Calculated properties

Task: estimate the r²SCAN result for a (010) film of La6AgIn5 (about 8 Å thick ({110} on the underlying cubic axes), with Al for the outermost In).
Answer: near-Fermi-level density of states (DOS, window half-width ≈ 0.2 eV) 0.962 states/eV per atom

Task: estimate the HSE06 result for RhZn(110) [Pm-3m] (d_slab = 18.9 Å) (remark: doubtful: the k-mesh, or the interpolation on it, may be too coarse).
Answer: near-Fermi-level density of states (DOS, window half-width ≈ 0.2 eV) 0.388 states/eV per atom

Q: What does r²SCAN give for AuIn4PdSr2(010) [Amm2] (d_slab = 6.8 Å)?
A: The near-Fermi-level density of states (DOS, window half-width ≈ 0.2 eV) is 0.542 states/eV per atom.

Q: What does GAM give for AgZn4(001) [I4/mmm] (d_slab = 9.6 Å) (remark: doubtful)?
A: The near-Fermi-level density of states (DOS, window half-width ≈ 0.2 eV) is 0.415 states/eV per atom.

Task: estimate the r²SCAN+D3(BJ) result for RhSbZn(110) [F-43m] (d_slab = 17.1 Å).
Answer: near-Fermi-level density of states (DOS, window half-width ≈ 0.2 eV) 0.518 states/eV per atom

Task: estimate the LDA result for AlLa2Mg(110) [P4/mmm] (d_slab = 10.7 Å) (remark: doubtful: the cells may differ in a second way, such as a distortion that only some of them made, so their differences needn't come from the stated change).
Answer: near-Fermi-level density of states (DOS, window half-width ≈ 0.2 eV) 1.210 states/eV per atom

Q: What does r²SCAN give for Ag2Au2Mg3(0001) [R-3m] (d_slab = 6.7 Å)?
A: The near-Fermi-level density of states (DOS, window half-width ≈ 0.2 eV) is 0.330 states/eV per atom.

Task: estimate the AM05 result for InLa5Se4 [I4/m].
Answer: near-Fermi-level density of states (DOS, window half-width ≈ 0.2 eV) 0.488 states/eV per atom